Calculated properties

Task: estimate the PET-OMat-S (machine-learned potential) result for neutral Fe_Cu (10-fold site) in FeCuSe₂ (P-42m, no. 111) (32-atom cell, from the pure elements).
Answer: formation enthalpy -0.44 eV

Q: What does PET-OMAD-S (machine-learned potential) give for neutral V_W (site 2 of 2) in WN (P6₃/mmc, no. 194) (32-atom cell, N-rich)?
A: The formation enthalpy is -2.31 eV.